compound; symmetry; case; theory; remark; highest-frequency Γ mode without LO–TO splitting [cm-1]
Al5As3InSb3; P3m1, trigonal; (11-20) biaxial strain, ε = -1%; hybrid DFT (HSE06); without LO-TO splitting; 382
AsSbSeTe2; C2/m; -; r2SCAN+D3(BJ); without LO-TO splitting; 204
TiV2; Cmmm, orthorhombic; -; DFT (r2SCAN); without LO-TO splitting; 280
Al2GaInN4; Amm2, orthorhombic; -; DFT (r2SCAN); without LO-TO splitting; 740